Calculations on the SnF₃⁺ + Cl + 2e⁻ channel in electron ionization of gaseous SnF₃Cl with ωB97M-V//ωB97X-D3(BJ) (remark: not checked against measurements) yield a 0 K thermochemical threshold energy of 13.69 eV.
With r2SCAN-D4//ωB97X-D3(BJ), we obtain for e + RuF₂(CO) → CO + RuF₂+ + 2e (dissociative ionization, gas phase) (remark: not checked against measurements) a 0 K thermochemical threshold energy of 11.70 eV.
With CCSD(T)//ωB97X-D3(BJ), we obtain for the gas-phase ion-pair formation e⁻ + GeCl2(OH) → GeCl2⁺ + OH⁻ + e⁻ (remark: not checked against measurements) a 0 K thermochemical threshold energy of 10.60 eV.
With CCSD(T)//ωB97X-D3(BJ), we obtain for the gas-phase dissociative ionization e⁻ + YH(NHMe)2 → Y(NHMe)2⁺ + H + 2 e⁻ (remark: not checked against measurements) a 0 K thermochemical threshold energy of 8.37 eV.
Calculations on the gas-phase dissociative electron attachment e⁻ + TiCl(OMe)3 → Ti(OMe)3⁻ + Cl with PBE0-D3(BJ)//ωB97X-D3(BJ) (remark: not checked against measurements) yield a 0 K thermochemical threshold energy of 4.35 eV.
With ωB97M-V//ωB97X-D3(BJ), we obtain for the gas-phase ion-pair formation e⁻ + GeCl2(OH2) → GeCl2⁻ + H2O⁺ + e⁻ (remark: not checked against measurements) a 0 K thermochemical threshold energy of 11.61 eV.
With PBE0-D3(BJ)//ωB97X-D3(BJ), we obtain for the ZrHCl₂⁺ + Cl + 2e⁻ channel in electron ionization of gaseous ZrHCl₃ (remark: not checked against measurements) a 0 K thermochemical threshold energy of 12.66 eV.
Calculations on the gas-phase ion-pair formation e⁻ + NbF3Cl2 → NbF2Cl2⁺ + F⁻ + e⁻ with B2GP-PLYP-D3(BJ)//ωB97X-D3(BJ) (remark: not checked against measurements) yield a 0 K thermochemical threshold energy of 9.49 eV.